Calculated properties

Crystal, Symmetry, Functional, Volume-normalised absorption cross-section of a small spherical particle in water over 400–700 nm [μm²/μm³], Volume-normalised absorption cross-section of a small spherical particle in water over 700–1350 nm [μm²/μm³]
La4CTe2S, P2/m, r²SCAN+rVV10, 11, 12
tetragonal Ba2NiSbN, No. 123, r²SCAN+rVV10, 19, 3.9
Sc2Zr2SbAs, I4mm, r2SCAN meta-GGA, 18, 6.4
BaAu2Zn9, I41/amd, r2SCAN meta-GGA, 12, 3.7
orthorhombic La-Cu-Zn compound LaCuZn2, No. 63, r2SCAN meta-GGA, 14, 4.7
tetragonal lanthanum palladium indium antimonide (La2Pd4InSb3), No. 115, r2SCAN meta-GGA, 20, 8.4
orthorhombic Mg-Pd-Zn compound Mg5Pd2Zn5, No. 71, r2SCAN meta-GGA, 14, 3.5
orthorhombic titanium copper boride (TiCuB), No. 63, r2SCAN meta-GGA, 12, 4.8
FePd2Pt, P4/mmm, r2SCAN meta-GGA, 13, 3.2
ZrCoRuSi2, I-4m2, r2SCAN meta-GGA, 16, 5.7
Y5PS4, I4/m, r2SCAN meta-GGA, 47, 4.6
hexagonal Y-Au-In compound YAuIn, No. 189, r2SCAN meta-GGA, 15, 3.7
PbTaSe2, P-6m2, r2SCAN meta-GGA, 14, 7.9
monoclinic Ti-Ga-Al compound Ti2Ga3Al4, No. 12, r2SCAN meta-GGA, 8.8, 3.4
orthorhombic Ni-Ru-Ir compound Ni2RuIr2, No. 71, r2SCAN meta-GGA, 7.3, 1.9
hexagonal Y-Ni-Al compound YNi3Al2, No. 191, r2SCAN meta-GGA, 22, 5.2
Ag3BO3, P63/mmc, r²SCAN+rVV10, 6.2, 2.6
orthorhombic La-Mg-Zn compound La2MgZn5, No. 63, r2SCAN meta-GGA, 20, 5.3
Pt2ZrIn, Pmmn, r2SCAN meta-GGA, 14, 5.7
tetragonal platinum tin phosphide (Pt5SnP), No. 123, r2SCAN meta-GGA, 11, 4.4
CaNbVIr2, I-4m2, r2SCAN meta-GGA, 14, 6.6
orthorhombic Y-Pd-Zn compound Y6Pd5Zn, No. 65, r2SCAN meta-GGA, 32, 7.9
orthorhombic La-Mg-Ru-Ir compound La2Mg4RuIr, No. 38, r2SCAN meta-GGA, 18, 6.1
TiPdAuZn, F-43m, r2SCAN meta-GGA, 16, 7.6
Ti6NbMn2, C2/m, r2SCAN meta-GGA, 10, 4.1
monoclinic iridium platinum silicide (IrPt3Si4), No. 6, r2SCAN meta-GGA, 8.6, 6.1
orthorhombic gold tantalum sulfide (AuTa2S4), No. 44, r2SCAN meta-GGA, 7.0, 0.91
L10 CoNi, No. 123, r2SCAN meta-GGA, 12, 3.8
tetragonal scandium zirconium ruthenium boride (ScZr2Ru5B2), No. 127, r2SCAN meta-GGA, 9.2, 6.2
hexagonal Fe3C (iron carbide), No. 182, r2SCAN meta-GGA, 14, 5.2
tetragonal calcium silver germanide (CaAg2Ge2), No. 129, r2SCAN meta-GGA, 28, 4.1
monoclinic hafnium nickel nitride (Hf6Ni2N), No. 12, r2SCAN meta-GGA, 17, 5.0